Simulation summary

| Formula | Symmetry | System | Functional | Remark | Formation energy E_f [eV] |
|---|---|---|---|---|---|
| Rb2ZnPo2 | Ibam | neutral Rb vacancy, 30-atom cell, from the pure elements | r2SCAN+rVV10 | - | 3.10 |
| yttrium zirconium nitride (YZr3N4) | No. 65 | neutral N vacancy (VN) (next to 1 Y and 5 Zr), 32-atom cell, from the pure elements | PET-OMAD-S (machine-learned potential) | - | 3.55 |
| Y8CN3 | No. 166 | neutral Y self-interstitial (Y_{i}), 48-atom cell, from the pure elements | PET-OMat-S (machine-learned potential) | - | 4.18 |
| In3AlAs3Sb | No. 6 | neutral Al antisite on the In site (AlIn) (next to 4 As), 32-atom cell, from the pure elements | optB88-vdW | doubtful: it includes the strain energy of another functional's geometry | -0.86 |